## β-Si<sub>3</sub>N<sub>4</sub>(0001) slab capped with 6.0 NH<sub>2</sub>/nm² and 6.0 NH/nm², etch step (*N)2(*NH)Si(CF3) + HCl(g) → (*N)2(*NH)SiCl + CHF3(g) (HCl replacing CF3), cell area 1.50 nm²
HSE06-D3(BJ)//r²SCAN+rVV10 with a CCSD(T) cluster correction results
remark: r2SCAN+rVV10 missed its lab check on barriers; a higher saddle may lie on the way
E(TS) − E(separated reactants): 2.39 eV
E<sub>a</sub>,rev (from adsorbed products): 4.03 eV

## non-crystalline HfSiO<sub>4</sub>, reaction Si-O + CH3OH → Si-OCH3 + H-O of one molecule with one Si-O bond, for one 1.6 Å Si–O bond chosen for a low-energy transition state, attacked Si bonded to 4 O, leaving O bonded to 1 Si and 1 Hf with a bond angle of 151°
rev-vdW-DF2 on r²SCAN+rVV10 geometries results
remark: barely checked against measurements; a learned potential made the glass; probably about 0.2 eV too low, to judge by coupled cluster on molecules; the search is unsure in glasses with a metal; the attacked bond doesn't fully break
transition-state energy relative to the gas-phase molecule and pristine glass: 0.44 eV

## Si<sub>32</sub>P<sub>4</sub>O<sub>74</sub> supercell representing PSG with Si/P = 8, reaction P=O + H2 → P(H)-OH of one molecule with one P=O bond, at one 1.45 Å bond chosen for a low-energy saddle point, where the P under attack has 4 O neighbours and the O of the double bond has 1 P
rev-vdW-DF2 on r²SCAN+rVV10 geometries results
remark: barely checked against measurements; the glass is a bond-switching model; other bonds change too; probably about 0.2 eV too low, to judge by coupled cluster on molecules; the highest of 2 saddles; a higher saddle may lie on the way
transition-state energy relative to the gas-phase molecule and pristine glass: 1.67 eV
activation energy E<sub>a</sub> from the lowest-energy pre-reaction state at the bond: 1.45 eV

## amorphous SiO<sub>2</sub> surface bearing 4.1 OH per square nanometer, etch step (*O)SiF3 + HCl(g) + NH3(g) → *OH + NH3(g) + SiClF3(g) (HCl breaking the last Si-O back bond, with NH3 as the proton's relay; once the site has reacted with 2 HF), scission of the 1.60 Å bond at the Si with starting bonds Si-F 1.56, 1.57, 1.57 Å and Si-O 1.60 Å, in-plane cell area 1.45 nm²
HSE06-D3(BJ)//r²SCAN+rVV10 with a ωB97M-V cluster correction results
remark: r2SCAN+rVV10 missed its lab check on barriers; a barrierless path may exist; a higher saddle may lie on the way; one patch of a glass that a learned potential made; one site of one small amorphous model; the saddle covers only a later part of the step; the surface is metastable, as it has a lower form
E(TS) − E(separated reactants): -0.34 eV

## amorphous SiOCN with 11% H (modelled as Si40O40N18C10H14), reaction Si-O + HBr → Si-Br + H-O of one molecule with one Si-O bond, at one 1.63 Å bond picked for a low transition state, with the attacked Si bonded to 4 O, and the leaving O to 2 Si at an angle of 156° to the bond
r²SCAN on r²SCAN+rVV10 geometries results
remark: barely checked against measurements; the glass is a bond-switching model; probably about 0.2 eV too low, to judge by coupled cluster on molecules
transition-state energy relative to the gas-phase molecule and pristine glass: 0.80 eV
activation energy E<sub>a</sub> from the lowest-energy pre-reaction state at the bond: 1.08 eV